Sc2Ir2O7 in Fd-3m, Bi substituting for Ir, 1 in 8; r²SCAN-L (remark: doubtful: it includes the strain energy of another functional's geometry); ΔE_sub -0.09 eV